Simulation summary

* orthorhombic Zr₂PdAl₂ [No. 55], no spin: r2SCAN formation energy from the elements -0.7 eV atom⁻¹
* orthorhombic Ba₂In₅As₅ [No. 62]: r2SCAN+rVV10 formation energy from the elements -0.7 eV atom⁻¹
* trigonal RbBa₂Bi₃O₉ [No. 164]: r2SCAN formation energy from the elements -1.8 eV atom⁻¹
* rhombohedral Ba₂CaC₆O₆N₆ [No. 148]: r2SCAN formation energy from the elements -1.4 eV atom⁻¹
* tetragonal Cr₂Ni [No. 136]: r2SCAN formation energy from the elements 0.1 eV atom⁻¹
* triclinic Cd₃Pt(H₂PO₃)₈·4H₂O [No. 1]: r2SCAN+rVV10 formation energy from the elements -1.4 eV atom⁻¹
* trigonal Sr₂Bi₂Se₅ [No. 164]: HSE06+D3 formation energy from the elements -1.3 eV atom⁻¹
* orthorhombic Lu₂TiO₅ [No. 63]: r2SCAN formation energy from the elements -3.6 eV atom⁻¹
* triclinic V₄₀C₁₆Cl [No. 1], no spin: r2SCAN formation energy from the elements -0.4 eV atom⁻¹
* C14 Laves phase Mg₂Cu₃Si: r2SCAN formation energy from the elements -0.2 eV atom⁻¹
* monoclinic Cs₂Si₂Se₅ [No. 15]: r2SCAN+rVV10 formation energy from the elements -1.0 eV atom⁻¹
* triclinic Cu₈Ga₇NbO₁₆ [No. 1]: r2SCAN formation energy from the elements -1.4 eV atom⁻¹
* trigonal AlGeSe₃ [No. 162]: r2SCAN formation energy from the elements -0.6 eV atom⁻¹
* orthorhombic TbFeAl [No. 38]: r2SCAN formation energy from the elements -0.3 eV atom⁻¹
* hexagonal Mn₃Si [No. 194]: r2SCAN formation energy from the elements -0.2 eV atom⁻¹ [lab value: Mn3Si (Fm-3m): formation enthalpy -103 kJ/mol (298 K)]
* primitive tetragonal LuRh₄B₄: r2SCAN formation energy from the elements -0.6 eV atom⁻¹